Calculated properties

transition state of the gas-phase oxidative addition WCp2 + Cl2 → WCp2Cl2, via the spin-triplet route | ωB97X-D3(BJ) | Cl-Cl distance (breaking bond) 1.98 Å | Cl-Cl Mayer bond order (breaking bond) 1.09 | W-Cl distance (shorter forming bond) 3.96 Å | W-Cl Mayer bond order (shorter forming bond) 0.02 | W-Cl distance (longer forming bond) 5.18 Å | W-Cl Mayer bond order (longer forming bond) 0.00